{"compound": "ordered Ba₀.₅Ca₀.₅Sb₂", "space_group": "Pm", "system": "(100) plane strained biaxially by -2%", "method": "PET-OMAD-S (machine-learned potential)", "V/N [Å^3/atom]": 30.1}
{"compound": "WMoAgAl₅", "space_group": "P4/mmm", "system": "(100) plane strained biaxially by +1.2%", "method": "optB88-vdW", "V/N [Å^3/atom]": 15.9}
{"compound": "In₃PAsBi", "space_group": "Imm2", "method": "DFT-PBEsol", "V/N [Å^3/atom]": 30.2}
{"compound": "In₅AlSb₆", "space_group": "Cm", "system": "ε_[010] = +1.5%, uniaxial", "method": "PET-OMat-S (machine-learned potential)", "V/N [Å^3/atom]": 35.6}
{"compound": "Ge2Sb2Te5", "space_group": "Cm", "method": "DFT-PBE", "V/N [Å^3/atom]": 32.2}
{"compound": "Ti₂TaMoCo₈", "space_group": "P3m1", "method": "EAM (force field)", "V/N [Å^3/atom]": 13.0}
{"compound": "CaCuZrO₄", "space_group": "I4mm", "method": "DFT-PBEsol", "V/N [Å^3/atom]": 11.5}
{"compound": "ordered Ba₀.₅Ca₀.₅TiO₃", "space_group": "Amm2", "method": "revTPSS", "V/N [Å^3/atom]": 12.3}
{"compound": "Nb2VN3", "space_group": "C2/m", "system": "+1% biaxial strain in the (001) plane", "method": "PET-OMat-S (machine-learned potential)", "V/N [Å^3/atom]": 10.3}
{"compound": "AlBNAs", "space_group": "P-6m2", "method": "vdW-DF-cx", "V/N [Å^3/atom]": 16.2}
{"compound": "Cs2TaNbO6", "space_group": "Fm-3m", "method": "WC", "V/N [Å^3/atom]": 13.7}
{"compound": "BaPbSn₂O₆", "space_group": "Pmm2", "method": "SevenNet-0 (machine-learned potential)", "V/N [Å^3/atom]": 14.5}